First-principles data

Formula & Space group & System & Functional & Remark & Result \\
\hline
Ni$_3$Si$_4$ & R$\bar{3}$m & (11$\bar{2}$0)-oriented surface, d$_{slab}$ = 9.0 Å & BLYP & - & density of states within about 0.2 eV of the Fermi energy 0.351 states/eV per atom \\
Nb4O5 & P42/nmc & (001) surface, 9.6 Å film & r²SCAN & - & density of states within about 0.2 eV of the Fermi energy 0.348 states/eV per atom \\
barium silicide & P6/mmm & (10$\bar{1}$1)-oriented surface, d$_{slab}$ = 14.5 Å & OFR2 & - & density of states within about 0.2 eV of the Fermi energy 0.407 states/eV per atom \\
Y$_3$PdAl$_5$ & P$\bar{6}$2m & (10$\bar{1}$0)-oriented surface, d$_{slab}$ = 6.0 Å & r²SCAN & - & density of states within about 0.2 eV of the Fermi energy 0.975 states/eV per atom \\
CuAl$_{11}$ & C2/m & (100)-oriented surface, d$_{slab}$ = 14.5 Å & r²SCAN & - & density of states within about 0.2 eV of the Fermi energy 0.421 states/eV per atom \\
CaMg5Sn6 & - & (010) film, about 14 Å thick ({110} on the underlying tetragonal axes) & WC & doubtful & density of states within about 0.2 eV of the Fermi energy 0.442 states/eV per atom \\
Ti$_2$PS$_2$ & R$\bar{3}$m & - & r2SCAN+D3(BJ) & - & density of states within about 0.2 eV of the Fermi energy 0.467 states/eV per atom \\
CaHf$_4$Zn$_5$ & P4/mmm & (110)-oriented surface, d$_{slab}$ = 7.0 Å & DFT-LDA & - & density of states within about 0.2 eV of the Fermi energy 0.933 states/eV per atom \\
Sc$_2$HfIr$_2$ & P$\bar{3}$m1 & (11$\bar{2}$0)-oriented surface, d$_{slab}$ = 4.5 Å & r2SCAN+SOC & - & density of states within about 0.2 eV of the Fermi energy 0.921 states/eV per atom \\
CaCuO$_2$ & Cmmm & (110)-oriented surface, d$_{slab}$ = 13.5 Å & AM05 & - & density of states within about 0.2 eV of the Fermi energy 0.601 states/eV per atom \\
NiAgAl$_2$ & P4/mmm & - & HSE & - & density of states within about 0.2 eV of the Fermi energy 0.185 states/eV per atom; Fermi-surface average of v$_F$ 11.38 10⁵ m/s \\
CaNiO$_3$ & I4/mcm & - & GGA-PBEsol & - & density of states within about 0.2 eV of the Fermi energy 0.958 states/eV per atom; spin polarization P close to the Fermi level -38.70 %; maximum local spin moment 0.207 Bohr magnetons \\